Calculated properties

We ran DFT-r2SCAN on tetragonal LaSeF and found that its band gap pressure coefficient is -21.8 meV/GPa, its calculated bandgap volume deformation potential αV is 1.91 eV, its calculated slope of the minimum direct gap vs. ln(V/V0) is 1.91 eV and its bulk modulus (K) is 87.7 GPa.